DFT results

Task: estimate the AM05 result for B6P in R-3m (at a pressure of 1.5 GPa).
Answer: lowest zone-center optical phonon frequency (negative if imaginary) 324.6 cm-1

Task: estimate the r²SCAN result for Mg6SeTe5 in Cmmm (biaxial ε∥ = +2.4%, (001) plane) (remark: doubtful).
Answer: lowest zone-center optical phonon frequency (negative if imaginary) -97.85 cm-1

Task: estimate the GGA-PBEsol result for L12 Pd3Sn (under uniaxial strain of +1% in the [111] direction, other dimensions fixed).
Answer: lowest zone-center optical phonon frequency (negative if imaginary) 107.3 cm-1

Task: estimate the GGA-PBE result for MgCdPb2O4 in Pm ([001], [010] shear strain component = +5.4%).
Answer: lowest zone-center optical phonon frequency (negative if imaginary) 45.93 cm-1, mean clamped-ion dielectric constant 4.772 and long-wavelength refractive index n∞ averaged over polarisation directions 2.184

Task: estimate the SevenNet-l3i5 (machine-learned potential) result for Sr4AsNbO8 in C2/m.
Answer: lowest zone-center optical phonon frequency (negative if imaginary) -391.6 cm-1

Task: estimate the r²SCAN result for rutile (TiO2) (biaxial ε∥ = +0.5%, (001) plane) (remark: doubtful: two programs disagree under PBEsol).
Answer: lowest zone-center optical phonon frequency (negative if imaginary) 65.34 cm-1

Task: estimate the SevenNet-l3i5 (machine-learned potential) result for Ru5Ni3Ge4 in Pmm2.
Answer: lowest zone-center optical phonon frequency (negative if imaginary) -25.21 cm-1

Task: estimate the GGA-PBE result for WN2 in Fd-3m (+3% [001] uniaxial strain).
Answer: lowest zone-center optical phonon frequency (negative if imaginary) 79.90 cm-1

Q: What does GGA-PBE give for CuPt-ordered GaP0.5As0.5 (+3% [0001] uniaxial strain)?
A: The lowest zone-center optical phonon frequency (negative if imaginary) is 71.34 cm-1.

Q: What does GGA-PBEsol give for Pb2TiNbO6 in P4/mmm?
A: The lowest zone-center optical phonon frequency (negative if imaginary) is -26.92 cm-1.

Task: estimate the SevenNet-l3i5 (machine-learned potential) result for TaNbC2 in Pmmn.
Answer: lowest zone-center optical phonon frequency (negative if imaginary) 66.71 cm-1

Q: What does MACE-MPA-0 (machine-learned potential) give for Cu3PTe4 in I-42m?
A: The lowest zone-center optical phonon frequency (negative if imaginary) is 54.53 cm-1.

Q: What does r²SCAN give for MnPtGa in F-43m (remark: not the ground state)?
A: The lowest zone-center optical phonon frequency (negative if imaginary) is 157.5 cm-1.

Q: What does GGA-PBE give for AuBiO2 in P4mm?
A: The lowest zone-center optical phonon frequency (negative if imaginary) is -92.74 cm-1.

Task: estimate the WC result for a freestanding sheet of CdI2 (+2.25% in-plane biaxial strain).
Answer: lowest zone-center optical phonon frequency (negative if imaginary) 54.08 cm-1

Q: What does MACE-MPA-0 (machine-learned potential) give for Sr3Sb4 in Fdd2?
A: The lowest zone-center optical phonon frequency (negative if imaginary) is 32.54 cm-1.

Task: estimate the PW91 result for YSn3 in Fm-3m (lattice parameters set to YCd3 values).
Answer: lowest zone-center optical phonon frequency (negative if imaginary) 109.0 cm-1

Task: estimate the MACE-MPA-0 (machine-learned potential) result for Ti2MoCo in P4/mmm.
Answer: lowest zone-center optical phonon frequency (negative if imaginary) 116.4 cm-1

Q: What does WC give for MgAlSi in P4/nmm?
A: The lowest zone-center optical phonon frequency (negative if imaginary) is 135.0 cm-1.

Q: What does GGA-PBE give for Al2NP in P3m1 (lattice parameters set to Ga2NP values)?
A: The lowest zone-center optical phonon frequency (negative if imaginary) is 150.8 cm-1.

Task: estimate the MACE-MPA-0 (machine-learned potential) result for Sr2HfSnO6 in I4/m.
Answer: lowest zone-center optical phonon frequency (negative if imaginary) -75.17 cm-1

Q: What does GGA-PBE give for L10 NiMn in P4/mmm?
A: The lowest zone-center optical phonon frequency (negative if imaginary) is 238.2 cm-1.

Q: What does PET-OMat-S (machine-learned potential) give for MoSi2C3 in P6_3mc?
A: The lowest zone-center optical phonon frequency (negative if imaginary) is 63.39 cm-1.

Task: estimate the GGA-PBEsol result for Ba2PCl in R-3m (biaxial ε∥ = -1.5%, (10-10) plane).
Answer: lowest zone-center optical phonon frequency (negative if imaginary) 75.94 cm-1